wurtzite Al0.83Sc0.17N with La on 8.33% of the cation sites, stress-free, one quasi-random Al36Sc8La4N48 cell, uniform polarization reversal through the layered hexagonal structure / PBEsol (remark: the same calculation in r2SCAN+rVV10 missed its lab check; real films switch at far lower fields) / homogeneous-switching coercive field from the path's steepest slope, forward 19.7 MV/cm / backward-switching intrinsic Ec, from the steepest gradient of the energy–polarization path 21.4 MV/cm
Ce-doped o-HfO2 (Pca2₁) at 6.25% of the cation sites, with the dopants layered in successive adjacent cation planes perpendicular to b, stress-free, Hf30Ce2O64 cell, uniform polarization reversal through the tetragonal structure / r2SCAN+rVV10 (remark: this method missed its lab check; real films switch at far lower fields) / homogeneous-switching coercive field from the path's steepest slope, forward 17.8 MV/cm / backward-switching intrinsic Ec, from the steepest gradient of the energy–polarization path 17.8 MV/cm
polar orthorhombic (Pca21) HfO2 with Er on 12.5% of the cation sites and compensating vacancies on 3.12% of the O sites, stress-free, one quasi-random Hf28Er4O62 cell, uniform polarization reversal with oxygen crossing the cation planes, through Pbcm / PBEsol (remark: the same calculation in r2SCAN+rVV10 missed its lab check; real films switch at far lower fields) / homogeneous-switching coercive field from the path's steepest slope, forward 24.9 MV/cm / backward-switching intrinsic Ec, from the steepest gradient of the energy–polarization path 29.4 MV/cm
polar Pca2₁ phase of ZrO2 with 3.12 cat.% Mg and compensating vacancies on 1.56% of O sites, (001) film at +3% biaxial strain, one quasi-random Zr31MgO63 cell, uniform polarization reversal with oxygen crossing the cation planes, through Pbcm / PBEsol (remark: the same calculation in r2SCAN+rVV10 missed its lab check; real films switch at far lower fields) / homogeneous-switching coercive field from the path's steepest slope, forward 13.9 MV/cm / backward-switching intrinsic Ec, from the steepest gradient of the energy–polarization path 13.9 MV/cm
Ti-substituted wurtzite GaN (cation-site fraction 18.8%) with compensating cation vacancies (cation-site fraction 6.25%), stress-free, one quasi-random Ga36Ti9N48 cell, uniform polarization reversal through the layered hexagonal structure / PBEsol (remark: the same calculation in r2SCAN+rVV10 missed its lab check; real films switch at far lower fields) / homogeneous-switching coercive field from the path's steepest slope, forward 27.5 MV/cm / backward-switching intrinsic Ec, from the steepest gradient of the energy–polarization path 16.4 MV/cm
Sc-doped wurtzite GaN with Sc on 41.7% of cation sites, (0001) film at +1% biaxial strain, one quasi-random Ga28Sc20N48 cell, uniform polarization reversal through the layered hexagonal structure / PBEsol (remark: the same calculation in r2SCAN+rVV10 missed its lab check; real films switch at far lower fields) / homogeneous-switching coercive field from the path's steepest slope, forward 16.3 MV/cm / backward-switching intrinsic Ec, from the steepest gradient of the energy–polarization path 16.3 MV/cm
Pca2_1 HfO2:(Al,Y) with 6.25% Al and 6.25% Y on the cation sublattice and 3.12% charge-compensating V_O on the O sublattice, stress-free, one quasi-random Hf28Al2Y2O62 cell, uniform polarization reversal with oxygen crossing the cation planes, through Pbcm / r2SCAN (remark: the same calculation in r2SCAN+rVV10 missed its lab check; the polar phase is strongly distorted; real films switch at far lower fields) / homogeneous-switching coercive field from the path's steepest slope, forward 16.4 MV/cm / backward-switching intrinsic Ec, from the steepest gradient of the energy–polarization path 15.2 MV/cm
wurtzite AlN alloyed with Mg and Zr at 16.7% and 16.7% of the cation sites, respectively, stress-free, one quasi-random Al32Mg8Zr8N48 cell, uniform polarization reversal through the layered hexagonal structure / LDA (remark: the same calculation in r2SCAN+rVV10 missed its lab check; real films switch at far lower fields) / homogeneous-switching coercive field from the path's steepest slope, forward 12.1 MV/cm / backward-switching intrinsic Ec, from the steepest gradient of the energy–polarization path 11.6 MV/cm
polar orthorhombic HfO2 (space group Pca2_1) with 6.25% of the cations replaced by Sc and 6.25% by Ta, stress-free, one quasi-random Hf28Sc2Ta2O64 cell, uniform polarization reversal with the polar and spacer layers swapping roles / r2SCAN+rVV10 (remark: this method missed its lab check; real films switch at far lower fields) / homogeneous-switching coercive field from the path's steepest slope, forward 16.0 MV/cm / backward-switching intrinsic Ec, from the steepest gradient of the energy–polarization path 15.6 MV/cm
polar Pca2₁ phase of HfO2 with 12.5 cat.% Lu and compensating vacancies on 3.12% of O sites, stress-free, one quasi-random Hf28Lu4O62 cell, uniform polarization reversal with oxygen crossing the cation planes, through Pbcm / r2SCAN+rVV10 (remark: this method missed its lab check; real films switch at far lower fields) / homogeneous-switching coercive field from the path's steepest slope, forward 20.7 MV/cm / backward-switching intrinsic Ec, from the steepest gradient of the energy–polarization path 27.8 MV/cm
polar orthorhombic (Pca21) ZrO2 with Ge on 6.25% of the cation sites, (001) film at -2% biaxial strain, one quasi-random Zr30Ge2O64 cell, uniform polarization reversal through the tetragonal structure / r2SCAN (remark: the same calculation in r2SCAN+rVV10 missed its lab check; real films switch at far lower fields) / homogeneous-switching coercive field from the path's steepest slope, forward 10.8 MV/cm / backward-switching intrinsic Ec, from the steepest gradient of the energy–polarization path 8.2 MV/cm
Hf0.5Zr0.5O2:(Al,F) in the polar Pca2₁ phase, 3.12% cation-site Al and 1.56% anion-site F, stress-free, one quasi-random Zr16Hf15AlO63F cell, uniform polarization reversal with oxygen crossing the cation planes, through Pbcm / r2SCAN+rVV10 (remark: this method missed its lab check; real films switch at far lower fields) / homogeneous-switching coercive field from the path's steepest slope, forward 13.5 MV/cm / backward-switching intrinsic Ec, from the steepest gradient of the energy–polarization path 13.4 MV/cm
Hf0.5Zr0.5O2:(Ta,N) in the polar Pca2₁ phase, 3.12% cation-site Ta and 1.56% anion-site N, stress-free, one quasi-random Zr16Hf15TaO63N cell, uniform polarization reversal through the tetragonal structure / PBEsol (remark: the same calculation in r2SCAN+rVV10 missed its lab check; real films switch at far lower fields) / homogeneous-switching coercive field from the path's steepest slope, forward 13.5 MV/cm / backward-switching intrinsic Ec, from the steepest gradient of the energy–polarization path 14.5 MV/cm
wurtzite Al0.75Sc0.25N with B on 8.33% of the cation sites, (0001) film at -2% biaxial strain, one quasi-random Al32Sc12B4N48 cell, uniform polarization reversal through the layered hexagonal structure / LDA (remark: the same calculation in r2SCAN+rVV10 missed its lab check; real films switch at far lower fields) / homogeneous-switching coercive field from the path's steepest slope, forward 26.8 MV/cm / backward-switching intrinsic Ec, from the steepest gradient of the energy–polarization path 28.0 MV/cm
Pca2_1 ZrO2:(Y,Ti) with 6.25% Y and 3.12% Ti on the cation sublattice and 1.56% charge-compensating V_O on the O sublattice, stress-free, one quasi-random Zr29Y2TiO63 cell, uniform polarization reversal with oxygen crossing the cation planes, through Pbcm / r2SCAN+rVV10 (remark: this method missed its lab check; real films switch at far lower fields) / homogeneous-switching coercive field from the path's steepest slope, forward 13.4 MV/cm / backward-switching intrinsic Ec, from the steepest gradient of the energy–polarization path 14.4 MV/cm
polar orthorhombic (Pca21) ZrO2 with Ga on 6.25% of the cation sites, Sc on 6.25% of the cation sites and compensating vacancies on 3.12% of the O sites, stress-free, one quasi-random Zr28Ga2Sc2O62 cell, uniform polarization reversal with the polar and spacer layers swapping roles / PBEsol (remark: the same calculation in r2SCAN+rVV10 missed its lab check; the polar phase is strongly distorted; real films switch at far lower fields) / homogeneous-switching coercive field from the path's steepest slope, forward 6.5 MV/cm / backward-switching intrinsic Ec, from the steepest gradient of the energy–polarization path 4.7 MV/cm
wurtzite AlN alloyed with Zn and Hf at 4.17% and 4.17% of the cation sites, respectively, stress-free, one quasi-random Al44Zn2Hf2N48 cell, uniform polarization reversal through the layered hexagonal structure / LDA (remark: the same calculation in r2SCAN+rVV10 missed its lab check; real films switch at far lower fields) / homogeneous-switching coercive field from the path's steepest slope, forward 24.6 MV/cm / backward-switching intrinsic Ec, from the steepest gradient of the energy–polarization path 24.4 MV/cm
polar orthorhombic (Pca21) HfO2, (111) film at +2% biaxial strain, uniform polarization reversal through the tetragonal structure / LDA (remark: the same calculation in r2SCAN+rVV10 missed its lab check; the tetragonal structure is no minimum here, so the path may pass by others; real films switch at far lower fields) / homogeneous-switching coercive field from the path's steepest slope, forward 15.5 MV/cm / backward-switching intrinsic Ec, from the steepest gradient of the energy–polarization path 15.5 MV/cm
polar Pca2₁ phase of ZrO2 with 3.12 cat.% Ni and compensating vacancies on 1.56% of O sites, stress-free, one quasi-random Zr31NiO63 cell, uniform polarization reversal with oxygen crossing the cation planes, through Pbcm / r2SCAN+rVV10 (remark: this method missed its lab check; real films switch at far lower fields) / homogeneous-switching coercive field from the path's steepest slope, forward 13.5 MV/cm / backward-switching intrinsic Ec, from the steepest gradient of the energy–polarization path 13.5 MV/cm
wurtzite AlN alloyed with Mg and Hf at 8.33% and 8.33% of the cation sites, respectively, stress-free, one quasi-random Al40Mg4Hf4N48 cell, uniform polarization reversal through the layered hexagonal structure / r2SCAN+rVV10 (remark: this method missed its lab check; real films switch at far lower fields) / homogeneous-switching coercive field from the path's steepest slope, forward 21.5 MV/cm / backward-switching intrinsic Ec, from the steepest gradient of the energy–polarization path 20.4 MV/cm
polar Pca2₁ phase of HfO2 with 3.12 cat.% Mg and compensating vacancies on 1.56% of O sites, (111) film at -1% biaxial strain, one quasi-random Hf31MgO63 cell, uniform polarization reversal with the polar and spacer layers swapping roles / r2SCAN+rVV10 (remark: this method missed its lab check; another path to the same state is lower; real films switch at far lower fields) / homogeneous-switching coercive field from the path's steepest slope, forward 14.7 MV/cm / backward-switching intrinsic Ec, from the steepest gradient of the energy–polarization path 11.2 MV/cm
polar Pca2₁ phase of Hf0.5Zr0.5O2 with 12.5 cat.% Bi and compensating vacancies on 3.12% of O sites, stress-free, one quasi-random Hf14Zr14Bi4O62 cell, uniform polarization reversal with oxygen crossing the cation planes, through Pbcm / LDA (remark: the same calculation in r2SCAN+rVV10 missed its lab check; real films switch at far lower fields) / homogeneous-switching coercive field from the path's steepest slope, forward 16.8 MV/cm / backward-switching intrinsic Ec, from the steepest gradient of the energy–polarization path 14.8 MV/cm
polar orthorhombic (Pca21) ZrO2 with Ce on 6.25% of the cation sites, (001) film at +1% biaxial strain, one quasi-random Zr30Ce2O64 cell, uniform polarization reversal with oxygen crossing the cation planes, through Pbcm / LDA (remark: the same calculation in r2SCAN+rVV10 missed its lab check; real films switch at far lower fields) / homogeneous-switching coercive field from the path's steepest slope, forward 13.6 MV/cm / backward-switching intrinsic Ec, from the steepest gradient of the energy–polarization path 13.6 MV/cm
polar orthorhombic (Pca21) ZrO2 with Al on 3.12% of the cation sites, Y on 3.12% of the cation sites and compensating vacancies on 1.56% of the O sites, stress-free, one quasi-random Zr30AlYO63 cell, uniform polarization reversal with oxygen crossing the cation planes, through Pbcm / r2SCAN+rVV10 (remark: this method missed its lab check; real films switch at far lower fields) / homogeneous-switching coercive field from the path's steepest slope, forward 12.0 MV/cm / backward-switching intrinsic Ec, from the steepest gradient of the energy–polarization path 11.9 MV/cm